Calculated properties

We ran DFT (r2SCAN) on an In atom (neighbours O at 2.11, 2.17, 2.20, 2.25 and 2.30 Å; H at 1.92 Å; nearest metal Ga at 3.11 Å; 1.92 Å from the defect) at an O vacancy holding one H (charge +1; as H on metal; the missing O was bonded to 3 In and 1 Ga; nearest metals In at 2.2 Å, Ga at 2.3 Å, In at 2.3 Å, In at 2.7 Å and Ga at 3.6 Å) in amorphous InGaZnO4 (a-InGaZnO4) (remark: such values missed their lab check, which had only other elements; a learned potential made the glass) and found that its quadrupole coupling C_Q of ¹¹⁵In is 150 MHz and its field-gradient asymmetry η is 0.52.